Compound  Symmetry  Case  Functional  Remark  Result
a bilayer of GaSe-type GaInS2 (S-In-Ga-S from the bottom) on HfSe2 midway between AbC AbbA and AbC BccB stacking  -  sites lettered from the bottom, anions in capitals, strained to a common lattice  optB86b-vdW  not checked against measurements; sensitive to the choice of valence shells  energy relative to AbC AbbA stacking 22.08 meV per unit cell; interlayer spacing between the facing atomic planes 3.151 Å
cubic GaAs  -  Be_{Ga}–H_{i} complex, charge 0, atom: Be with 3 As at 2.22 to 2.23 Å, part of the defect  PBEsol ΔSCF on r2SCAN geometries  such values missed their lab check, which had only other elements; one k-point can split like atoms by about 0.3 eV; less sure, as charge may have moved towards the hole  core-level Be 1s binding-energy shift (relative to Be on Ga's site at charge -1) 0.60 eV
amorphous Ga2O3  -  O atom (neighbours Ga at 1.88 Å (which has 4 O), Ga at 1.93 Å (4 O), Ga at 1.94 Å (5 O); 2.36 Å from the defect) at an O vacancy (charge 0; the missing O was bonded to 3 Ga; nearest metals Ga at 1.5 Å, Ga at 1.6 Å, Ga at 2.1 Å, Ga at 3.2 Å and Ga at 3.4 Å), 1 eV broadening, energy scale calibrated to ZnO's measured peak  LAK with a full core hole on r2SCAN geometries  not checked against measurements; a learned potential made the glass  peak cross-section of the O K-edge absorption (1st of 3 peaks) 0.91 Mb; peak cross-section of the O K-edge absorption (2nd of 3 peaks) 0.86 Mb; peak cross-section of the O K-edge absorption (3rd of 3 peaks) 0.76 Mb
amorphous In-Zn-O with In:Zn = 1:1  -  In atom (bonded to 5 O and 1 H; to 5 O without the defect; 2.02 Å from the defect) at interstitial H (charge -1; as H on metal; nearest metals Zn at 1.6 Å, In at 2.0 Å, Zn at 2.4 Å, Zn at 2.7 Å and Zn at 3.1 Å)  r²SCAN  not checked against measurements; a learned potential made the glass; usually not the lowest form at this charge; includes a lasting rearrangement of the glass; without the cell's charged background, about 0.2 eV higher per unit of positive charge; with the core hole its sign may differ  initial-state In 1s binding-energy shift (relative to its element's mean in the defect-free film) -0.20 eV; initial-state In 1s binding-energy shift (relative to the same atom without the defect) -0.15 eV
solid Fe(tBu-amd)2  -  molecular crystal, space group Aea2, 2 formula units per primitive cell  r2SCAN-D4//rev-vdW-DF2  the same calculation in rev-vdW-DF2 missed its lab check on differences between like compounds; melting and decomposition are ignored; this method overstates metal-organics' vapor pressures, on average over tenfold; a very soft mode may overstate the entropy and pressure  log10 of the vapor pressure in Pa (25 °C) -0.1
complex of one oxygen vacancy and 2 hydrogen atoms near the a-La2O3/a-SiO2 interface  -  depth in a-La2O3 = 1.8 Å, relative to interface 1  r²SCAN  one site in one model; a lower electronic state wasn't relaxed; not checked against measurements  binding energy (positive if bound) relative to 2 free H atoms (charge 0 before and after) 7.12 eV; binding energy (positive if bound) relative to 2 free H atoms (Fermi level at the CBM of amorphous La2O3) 7.34 eV
IrSi  Pnma, No. 62  MnP structure with b < a < c, under uniaxial tensile stress in the [001] direction  r²SCAN  -  Young's modulus (at small strain) 202 GPa
amorphous In-Ga-Zn-O (In:Ga:Zn = 2:1:1)  -  In atom (neighbours O at 2.08, 2.10, 2.12 and 2.38 Å; nearest metal Ga at 3.13 Å; 1.92 Å from the defect) with the most spin in its sphere at an O vacancy with one H 2.3 Å away (charge 0; as H on metal; the missing O was bonded to 4 In; the metals nearest to the vacant site are In at 1.9 Å, In at 2.3 Å, In at 2.6 Å, In at 2.8 Å and In at 3.5 Å)  HSE06 on r2SCAN geometries  a learned potential made the glass; this form is never the stable one in HSE06  net s spin on the atom (in its PAW sphere) 0.122 electrons; net p spin on the atom (in its PAW sphere) 0.084 electrons; net d spin on the atom (in its PAW sphere) 0.006 electrons
aqueous cleavage of the Si-O bond of Si(OH)2-O in the ring Si(OH)2O(SiH2O)3 (a cluster model of SiO2) by two HF  -  with 3 extra water molecules treated explicitly, 1 mol L⁻¹ preassembled etchant, via an associative pathway  LC-ωPBE-D3(BJ)/SMD//B3LYP-D4  this method missed its lab check; in ωB97M-V/SMD it lies below a neighboring minimum, so is no barrier from that side  Gibbs energy of the second transition state relative to the separated reactants (H transfer, 25 °C) 30.6 kJ/mol
gas-phase dissociative ionization e⁻ + Si(NMe2)2(NEtMe) → Si(NMe2)(NEtMe) + NMe2⁺ (rearranged) + 2 e⁻  -  -  PBE0-D3(BJ)//ωB97X-D3(BJ)  not checked against measurements  thermochemical threshold energy at 0 K 7.91 eV
the reaction CH3CHCH3* → CH3CHCH2* + H* on Si/Ti-terminated C54-TiSi2(131) (axes a < b < c)  -  -  r2SCAN+rVV10//rev-vdW-DF2  not checked against measurements  reaction energy (each species adsorbed separately) 0.18 eV
oxidation of the Ge–Ge bond in the Ge model cluster Ge(GeH3)(OH)2-GeH3 by aqueous Br2  -  one-step oxidation, [etchant] = 1 M, 3 extra explicit H2O  ωB97M-V/C-PCM//B3LYP-D4  this method missed its lab check; the change with temperature is unreliable; ωB97M-V's barriers for Ge and SiGe are far above those from measured etch rates  log10 of the Eyring rate per bond in s⁻¹ (80 °C, 1 mol/L of etchant) -1.0
vitreous Hf2Si2O5N2  -  reaction Si-O + NH3 → Si-NH2 + H-O of one molecule with one Si-O bond, one 1.61 Å Si–O bond chosen for a low transition state, attacked Si bonded to 3 O and 1 N, leaving O bonded to 1 Si and 1 Hf at 166° to the bond  transition-state theory on r2SCAN+rVV10  not checked against measurements; a learned potential made the glass; other bonds change too; the search is unsure in glasses with a metal; the highest of 2 saddles; includes the molecule's move from another atom, where it may react more easily; the attacked bond doesn't fully break; a higher saddle may lie on the way; no tunnelling or back reaction  log10 of the rate constant in s⁻¹ (once the molecule is beside the bond, 400 °C) 4.1; log10 of the rate constant in s⁻¹ (once the molecule is beside the bond, 900 °C) 7.8
wurtzite ZnO  P63mc, No. 186  Ag_{Zn}–Al_{Zn} complex, q = 0, point group C1  HSE06 at r2SCAN's lattice  -  mean distance from Al to 4 O neighbours (for the defect's Al) 1.780 Å
monoclinic HfO2  P21/c  Nb on Hf's site next to interstitial N, charge -1, spin 1/2, about C1 symmetry, nucleus: Hf with 7 O at 2.05 to 2.24 Å, 4.09 Å from the atom with the most spin  r2SCAN on HSE06 geometries  hardly checked against measurements for such a metal; this charge is never the stable one; the isotropic part lacks core polarization  isotropic ¹⁷⁷Hf hyperfine coupling a 6.35 MHz; axial ¹⁷⁷Hf hyperfine coupling b (A∥ = a + 2b) 0.57 MHz
reactant complex of the gas-phase ligand exchange Pt(CH3)3Cp + AlCl3 → Pt(CH3)3Cl + AlCpCl2  -  multiplicity: singlet  ωB97X-D3(BJ)  -  Pt-C distance (bond that the reaction breaks) 2.35 Å; Pt-C Mayer bond order (bond that the reaction breaks) 1.13; Al-Cl distance (bond that the reaction breaks) 2.10 Å; Al-Cl Mayer bond order (bond that the reaction breaks) 1.16; Pt-Cl distance (bond that the reaction forms) 5.28 Å; Pt-Cl Mayer bond order (bond that the reaction forms) 0.00
Ru_Al at the Al-terminated θ-CuAl2(001)/O-terminated α-quartz SiO2(0001) coincidence interface  -  one solute per 1.08 nm² of interface, lattice-matched at 3:5 surface cells with a 15° twist, mismatch strain of 3.5% and -0.4% taken up by SiO2  r²SCAN  not checked against measurements; an idealized interface, with no sites tried inside the SiO2; the partner has distorted; a lower, rearranged form isn't counted; may depend strongly on the coverage; the conductor would break within itself first; the fracture surfaces are metastable; the bare oxygen-rich face may have a lower form  free-surface segregation energy from a substitutional site in bulk CuAl2 (negative if bound) (solute on the CuAl2 fracture surface) -0.37 eV
Nb4N3  I4/mmm, No. 139  Ni_{Nb} center, most favorable crystallographically distinct site  r²SCAN  not checked against measurements  solution energy (against bulk Ni and bulk Nb) 2.36 eV
hexagonal La2O3  P-3m1  Al on La's site  DD-RSH-CAM  r2SCAN misplaces the host's 4f levels; the carriers may be the host's own; a charge may not be stable; the host's gap may be too wide  transition level above valence band (+3/+2) 1.49 eV; transition level below conduction band (+3/+2) 4.74 eV; transition level above valence band (+2/0) 1.85 eV; transition level below conduction band (+2/0) 4.39 eV
NiSi2  Fm-3m, No. 225  freestanding (111) thin film (t = 1.55 nm), 15 atomic layers thick, terminated on each side by Si 0.78 Å above the next Ni plane before relaxation, current in the [1-21] direction at 300 K  RPBE on rescaled r2SCAN geometries  not checked against measurements  ratio to the bulk's ballistic conductance per area 0.886; ratio to the bulk's conductivity (at the same constant relaxation time) 0.788
cyclo[C(CH2)CCCHCH] ring on Al-terminated D0₂₃-structured ZrAl3(110)  -  -  r2SCAN+rVV10//rev-vdW-DF2  the same calculation in rev-vdW-DF2 missed its lab check  formation energy (against CH4(g) and H2(g)) 7.52 eV
the reaction Mo(PF3)6(g) + Si2Cl6(g) + 3 H2(g) → MoSi2(s) + 6 PF3(g) + 6 HCl(g)  -  -  rev-vdW-DF2  this method missed its lab check, putting depositions too far uphill  reaction free energy with each gas at 1 bar (200 °C) 0.13 eV; reaction free energy with each gas at 1 bar (300 °C) -1.00 eV; reaction free energy with each gas at 1 bar (400 °C) -2.10 eV
α-cristobalite SiO2(101) surface with 4.9 single silanol groups per nm²  -  band of the rock of CH2 bonded to C and Mo (one mode per cell) at the reacting site after the step O-MoCl4* + AlEt3 → O-MoEtCl3* + AlEt2Cl (earlier: MoCl5 binds at O-H and loses Cl as HCl), lateral cell size 1.6 nm²  r2SCAN+rVV10  the product may have lower forms  share of the named motion in the band 78 %
aqueous etching of the Hf-O bond in a Hf(OH)3-OTi(OH)3 cluster modelling doped or mixed HfO2 by anionic HF2⁻  -  3 extra explicit H2O, [etchant] = 1 M, incoming ligand coordinates to the metal first  ωB97M-V/C-PCM//B3LYP-D4  this method missed its lab check; includes the metal's uptake of water; the metal may hold too few waters; forms with a further bridge, which can be much lower, were left out  Gibbs energy of the reactant complex relative to the separated reactants (25 °C) -84.5 kJ/mol; Gibbs energy of the first transition state relative to the separated reactants (Hf-F forms, 25 °C) -51.0 kJ/mol; Gibbs energy of the second transition state relative to the separated reactants (Hf-F forms, 25 °C) -95.5 kJ/mol; Gibbs energy of the third transition state relative to the separated reactants (2 H transfers, 25 °C) -119.6 kJ/mol